Calculated properties

- bare MgO(100), one impact of a neutral 15 eV Ar atom, incident along the normal, on a line that passes 1.09 Å from O at the top and 1.11 Å from Mg at the top, slab at 0 K, depths below the host's highest atom, negative above it: r2SCAN molecular dynamics (remark: the total energy wasn't well conserved; one trajectory, not a mean) E_kin of the slab at 74.7 fs 3.42 eV, E_kin of the slab at 104.7 fs 6.00 eV, E_kin of the slab at 122.7 fs 7.15 eV, E_kin of the slab at 136.8 fs 5.17 eV, E_kin of the slab at 151.4 fs 4.28 eV, E_kin of the slab at 166 fs 5.09 eV
- unsupported (1̄11) nanosheet comprising 6 cationic layers of m-ZrO₂ (P21/c), p(2×1), clean surfaces, 2 substitutional Y at Zr sites with 1 O vacancy per 89 Å² cell, dopants in the surface cation layer: one-shot HSE06 on r2SCAN+rVV10 orbitals and geometries (remark: not checked against measurements) energy to dissolve bixbyite Y₂O₃ in the host and precipitate monoclinic ZrO₂ -0.378 eV per Y
- Al substituting for Si at the (111) twin boundary in MnP-type NiSi, one solute atom per 1.14 nm²: RPBE (remark: not checked against measurements) ΔE_seg for the lowest-energy segregation site, bulk NiSi substitutional reference (negative = attractive) 0.07 eV
- niobium trialuminide (NbAl₃) (space group I4/mmm, #139), D0₂₂ structure, equibiaxial tensile loading of the (110) plane, plane normal stress-free: r2SCAN (remark: not checked against measurements; in r2SCAN an instability sets in before the peak) theoretical strength σ_th under biaxial loading (first maximum of true stress vs. strain) 25.1 GPa, biaxial engineering strain at peak stress 18 %, theoretical strength as a fraction of the biaxial elastic modulus 0.071
- lone HF molecule on free-standing 2D h-BN with an 16-atom vacancy of four rings in a pyrene arrangement, the pore rim of 10 atoms each carrying one H, the relaxed defect's two sides differ, and one is called the upper, in its physisorption well on the way out below: HSE06-D3(BJ) on r2SCAN+rVV10 geometries calculated electronic bandgap at the Gamma point (periodic sheet, 122 atoms) 5.78 eV
- molybdenum (Mo) (space group Im3̄m, #229), ordered substitutional alloy with Os occupying 1/16 of the Mo sites, charge-neutral Mo₁₅Os cell with Pm-3m symmetry, uniaxial tensile loading along [100], all other stress components relaxed to zero: PBEsol true tensile stress at 1% strain 3.70 GPa, true tensile stress at 2.5% strain 8.96 GPa, true tensile stress at 5% strain 16.6 GPa, true tensile stress at 7.5% strain 22.1 GPa, true tensile stress at 10% strain 25.6 GPa, true tensile stress at 11.2% strain 26.3 GPa
- tetragonal P42/nmc ZrO₂ with Ca and Nb substituting 6.25% and 12.5% of the cations, respectively, zero pressure, one Zr₂₆Nb₄Ca₂O₆₄ SQS: LDA (remark: not checked against measurements) smallest pseudocubic lattice constant 5.032 angstrom, intermediate-length cell edge in the pseudocubic setting 5.043 angstrom, longest pseudocubic axis 5.105 angstrom
- Al₃Y (space group P6₃/mmc, #194), random substitution of aluminum by yttrium, 6.2 defects per 100 lattice sites, i.e. 8% of the Al sublattice: PBEsol density ρ 3.82 g/cm³, volumetric strain with respect to the ideal crystal with an equal number of sites (error bar of at least 0.5 percentage points) 5.1 %
- a-Ga₂O₃, O atom (bonded to 3 Ga; 2.67 Å from the defect) at an O vacancy holding one H (charge -1; as H on metal; the missing O was bonded to 3 Ga; nearest metals Ga at 1.4 Å, Ga at 1.5 Å, Ga at 2.6 Å, Ga at 2.8 Å and Ga at 3.4 Å): LAK on r2SCAN geometries (remark: such values missed their lab check; a learned potential made the glass; the structure isn't a minimum in HSE06; metals trap two of the electrons) ¹⁷O quadrupole coupling constant (C_Q) 5.08 MHz
- 4H-SiC(0001), with one H on each top Si atom, etch step (*C)3Si(OH) + H2O(g) + H2O(g) → (*C)2Si(OH)2 + *CH + H2O(g) (H2O breaking the Si-C back bond, with a second H2O as the proton's relay), 0.98 nm² cell: r2SCAN+rVV10 (remark: on the hexagonally stacked one of this polytype's two terraces) E_HOMO (slab, before reaction, vs. vacuum) -6.02 eV, position of the slab's lowest empty level prior to reaction, with the vacuum level set to zero -3.20 eV
- Ti(CH₃)Cl₃/C54-TiSi₂(111) (Si termination, N(CH₃)₂ precoverage 3.7 nm⁻²), supercell area of 1.36 nm²: RPBE//rev-vdW-DF2 (remark: the same calculation in rev-vdW-DF2 missed its lab check on clean surfaces; an adsorbed state may be short-lived; it binds differently on the clean surface) weakening of adsorption relative to the clean surface (positive if weaker) -0.03 eV
- zinc-blende GaAs (space group F-43m), Na on Ga's site, net spin 1 μB at charge -1 and 0 μB at charge -2: HISS (remark: from an extrapolated curve; such barriers missed their lab check, and real ones can be far lower) hole capture barrier E_b (classical, CCD, initial charge state q = -2) 0.14 eV, Marcus barrier for valence-band hole capture by the -2 charge state 0.10 eV